Computed values

At the optB88-vdW on rev-vdW-DF2 geometries level, an ordered monolayer of the thiol C2H6S (R-SH → RS* + ½ H2, R = ethyl) on clean Cu(100) (remark: not checked against measurements; without the metal adatoms that real thiolates bind; a small difference, which magnifies errors) shows a differential reaction energy per molecule from 3.94 to 4.51 molecules/nm² (negative = favorable) of -1.6 eV and a differential reaction energy per molecule from 4.51 to 5.26 molecules/nm² (negative = favorable) of -1.2 eV.